Simulation summary

monoclinic Ag2GeF7 (#15) / HSE06 / max. abs. magnetic moment per F atom (within atomic spheres): 0.28 Bohr magnetons / max. abs. magnetic moment per Ag atom (within atomic spheres): 0.28 Bohr magnetons
RbPbCuCl6 (C2) / HSE06 / max. abs. magnetic moment per Cu atom (within atomic spheres): 0.66 Bohr magnetons / max. abs. magnetic moment per Cl atom (within atomic spheres): 0.18 Bohr magnetons / max. abs. magnetic moment per Pb atom (within atomic spheres): 0.18 Bohr magnetons